Calculations on interstitial magnesium in luzonite AlGa<sub>3</sub>As<sub>4</sub> [P-43m, #215] (ordered alloy) with r2SCAN with HSE06 band edges (remark: a further charge may be stable; a lower state may be missing) yield a highest stable charge state of 2 e. With hybrid DFT (HSE06), we obtain for an indium-for-titanium substitution in cubic TiSrO<sub>3</sub> [Pm-3m, #221] (remark: not checked against measurements) a highest stable charge state of 1 e and a minimum stable charge q<sub>min</sub> of -1 e.